formula; symmetry; case; method; result; experiment
Ca4Cr3O10; I4/mmm; -; PBE+U; computed gap between filled and empty bands at the mesh's k-points, which can be wider than the band gap (0 if under 0.1 eV) 0.00 eV; -
Al2AsSb; Cm; +1.6% biaxial strain in the (100) plane; HSE06@PBE; computed band gap 1.16 eV; -
Ti4Si3Ge; P2/m; -0.8% uniaxial strain along [001]; PBEsol; "density of states within about 0.2 eV of the Fermi level 0.516 states/eV per atom; energy relative to the unstrained cell 0.614 meV/atom; uniaxial stress, positive in tension -1.429 GPa"; -
hexagonal tantalum heminitride; P-31m, trigonal; -; r2SCAN; density of states within about 0.2 eV of the Fermi level 0.320 states/eV per atom; -
NaCl-type tin antimonide; -; -; r2SCAN; computed band gap 0.00 eV; SnSb (phase not stated): band gap 0 eV (a metal, no gap)
Co2 Pt1 Si6; Immm, orthorhombic; -; SevenNet-l3i5 (machine-learned potential); "shear modulus (Hill average) 30.07 GPa; Young's modulus (Hill average) 84.63 GPa"; -
Ca1 Se4 Y2; Fd-3m, cubic; -; MACE-MPA-0 (machine-learned potential); lowest optical phonon at the zone centre (negative if imaginary) 47.56 cm⁻¹; -
diantimony triselenide; Pnma, orthorhombic; -; HSE06@PBE; computed band gap 1.19 eV; band gap 1.2 eV (300 K)
Ge1 O2 Pd1; R-3m, rhombohedral; (0001) in-plane biaxial strain of +1.2%; MACE-MPA-0 (machine-learned potential); "energy relative to the unstrained cell 1.661 meV/atom; mean in-plane stress, positive in tension 1.779 GPa"; -
Fe1 Mn1 Ni2; P4/mmm, tetragonal; -; PBE; "lattice constant a 2.627 Å; lattice constant c 6.866 Å; density 7.995 g/cm³; mean distance to the nearest neighbour 2.519 Å"; -
Al2 Ga1 N4 Sc1; P3m1, trigonal; -; PET-OMat-S (machine-learned potential); "shear modulus (Hill average) 83.85 GPa; Young's modulus (Hill average) 215.1 GPa; elastic constant C11 296.7 GPa; elastic constant C12 108.5 GPa; elastic constant C13 96.84 GPa; elastic constant C33 287.6 GPa"; -
Ni1 Pt1 Ru6; P-6m2, hexagonal; -; PBEsol; density of states within about 0.2 eV of the Fermi level 1.189 states/eV per atom; -